First-principles data

Within PET-MAD-S 1.6+D3(BJ) (machine-learned potential), ScGaO3 (R3c) (-1% biaxial strain in the (0001) plane) is found to have an energy relative to the unstrained cell of 2.717 meV/atom and a mean in-plane stress, positive in tension of -4.177 GPa.

HfZr3O8 (P-4m2) (+6.75% shear strain between [001] and [110]) was studied in PBE, where its energy relative to the unstrained cell equals 1.924 meV/atom and its shear stress equals 1.012 GPa.

Within SevenNet-l3i5 (machine-learned potential), sodium octafluoroprotactinate(V) (#139) (-1.2% uniaxial deformation along [001]) is found to have an energy relative to the unstrained cell of 0.513 meV/atom and a uniaxial stress, positive in tension of -0.981 GPa.

Within rigid-ion Morse (force field), ZnSnO3 (C2/m) (+1.2% uniaxial strain along [010]) is found to have an energy relative to the unstrained cell of 1.259 meV/atom and a uniaxial stress, positive in tension of 2.760 GPa.

Cd3HgTe4 (P3m1) (+1% biaxial strain in the (0001) plane, other dimensions held) was studied in Stillinger-Weber (force field), where its energy relative to the unstrained cell equals 2.086 meV/atom and its mean in-plane stress, positive in tension equals 0.967 GPa.

rhombohedral BTO (+1% uniaxial deformation along [0001]) was studied in PBE, where its energy relative to the unstrained cell equals 0.657 meV/atom and its uniaxial stress, positive in tension equals 1.833 GPa.

Within MACE-MPA-0 (machine-learned potential), HfTi6C2N5 (#160) (biaxial ε∥ = -3.6%, (0001) plane) is found to have an energy relative to the unstrained cell of 43.68 meV/atom and a mean in-plane stress, positive in tension of -20.08 GPa.

zinc-blende BP (F-43m) (-4.5% uniaxial strain along [111]) was studied in PBEsol, where its energy relative to the unstrained cell equals 32.08 meV/atom and its uniaxial stress, positive in tension equals -20.14 GPa.

Within PBE, titanium orthosilicate (#186) (biaxial ε∥ = +0.5%, (0001) plane) is found to have an energy relative to the unstrained cell of 0.469 meV/atom and a mean in-plane stress, positive in tension of 0.717 GPa.

Within PBE, Cs2PbSnBr6 (P4/mmm) (-1.2% biaxial strain in the (110) plane) is found to have an energy relative to the unstrained cell of 1.227 meV/atom and a mean in-plane stress, positive in tension of -0.390 GPa.

Within PBEsol, wurtzite AlN (P63mc) (+1.12% shear strain between [1-100] and [0001]) is found to have an energy relative to the unstrained cell of 0.455 meV/atom and a shear stress of 1.250 GPa.

Within PET-MAD-S 1.6 (machine-learned potential), zinc-blende gallium bismuthide (#216) (biaxial ε∥ = -3%, (110) plane) is found to have an energy relative to the unstrained cell of 17.04 meV/atom and a mean in-plane stress, positive in tension of -2.986 GPa.

lithium metagermanate (#36) (biaxial ε∥ = -2.4%, (001) plane) was studied in rigid-ion Morse (force field), where its energy relative to the unstrained cell equals 5.100 meV/atom and its mean in-plane stress, positive in tension equals -3.331 GPa.

Within PET-OMat-S (machine-learned potential), GdAgGe (#189) (biaxial ε∥ = -0.8%, (0001) plane) is found to have an energy relative to the unstrained cell of 0.835 meV/atom and a mean in-plane stress, positive in tension of -0.774 GPa.

LaCuOSe (P4/nmm) (-2% biaxial strain in the (001) plane) was studied in PET-OMAD-S (machine-learned potential), where its energy relative to the unstrained cell equals 5.824 meV/atom and its mean in-plane stress, positive in tension equals -2.648 GPa.

Within SevenNet-0 (machine-learned potential), fct iron platinum (+1% (001) biaxial strain, out-of-plane dimension fixed) is found to have an energy relative to the unstrained cell of 3.324 meV/atom and a mean in-plane stress, positive in tension of 3.821 GPa.

Within SevenNet-l3i5 (machine-learned potential), FeCoPtNi (Pmmm) (+3% shear strain between [010] and [100]) is found to have an energy relative to the unstrained cell of 4.011 meV/atom and a shear stress of 3.494 GPa.

Within MACE-MPA-0 (machine-learned potential), Mo5Ag (#10) (+2% uniaxial deformation along [001]) is found to have an energy relative to the unstrained cell of 3.613 meV/atom and a uniaxial stress, positive in tension of 3.594 GPa.

In5GaNAs5 (#8) (+0.75% uniaxial deformation along [001]) was studied in PET-OMat-S (machine-learned potential), where its energy relative to the unstrained cell equals 0.289 meV/atom and its uniaxial stress, positive in tension equals 0.466 GPa.

Within PET-OMat-S+D3(BJ) (machine-learned potential), InGaAl2N4 (#156) (+2% (0001) biaxial strain, out-of-plane dimension fixed) is found to have an energy relative to the unstrained cell of 11.73 meV/atom and a mean in-plane stress, positive in tension of 7.496 GPa.

Within LDA, ordered Zr0.5Ti0.5Si2 (#22) (biaxial ε∥ = +0.8%, (001) plane) (remark: doubtful) is found to have an energy relative to the unstrained cell of 2.055 meV/atom.

Within PBEsol, In4NP2Sb (#115) (applied [001]–[100] shear of +2.25%) is found to have an energy relative to the unstrained cell of 1.260 meV/atom and a shear stress of 0.717 GPa.

ordered Mg0.5Zn0.5O (#6) (+1% (001) biaxial strain, out-of-plane dimension fixed) was studied in rigid-ion Morse (force field), where its energy relative to the unstrained cell equals 2.416 meV/atom and its mean in-plane stress, positive in tension equals 4.083 GPa.

Sc2InAlN4 (#12) (applied [010]–[100] shear of +6.75%) was studied in PET-OMat-S (machine-learned potential), where its energy relative to the unstrained cell equals 12.94 meV/atom and its shear stress equals 5.542 GPa.